DFT results

Sc2Ti2Ge2N in I4/mmm by PET-MAD-S 1.6 (machine-learned potential) => compression modulus 112 GPa